Simulation summary

a-SiO₂ with free OH at 1.4 per nm², ligand transfer O* + WOF4 → O-WOF3* + F*, which hands F to a top Si atom (originally bonded to 4 O), in-plane supercell area: 1.45 nm2 by transition-state theory on rev-vdW-DF2//r²SCAN+rVV10 (remark: not checked against measurements; a higher saddle may lie on the way; one patch of a glass that a learned potential made; the site is in a strained three-membered ring; the surface is metastable, as it has a lower form) → log10 of the rate per vacant site in s⁻¹ for barrier crossing from the gas phase, 1 Torr and 150 °C -0.7, log10 of the rate per vacant site in s⁻¹ for barrier crossing from the gas phase, 1 Torr and 250 °C -0.5, log10 of the rate per vacant site in s⁻¹ for barrier crossing from the gas phase, 1 Torr and 350 °C -0.3, log10 of the rate constant (s⁻¹) from the adsorbed state at 150 °C 3.6, log10 of the rate constant (s⁻¹) from the adsorbed state at 250 °C 5.4, log10 of the rate constant (s⁻¹) from the adsorbed state at 350 °C 6.7